First-principles data

At the DFT-HSE06 level, NiPdIn<sub>2</sub> (P4/mmm) shows a frequency of the lowest Γ-point optical mode (negative values denote imaginary frequencies) of 57.70 cm^-1.

According to DFT-HSE06, Al<sub>3</sub>CuRu<sub>2</sub> (Cmmm) has a frequency of the lowest Γ-point optical mode (negative values denote imaginary frequencies) of 148.4 cm^-1.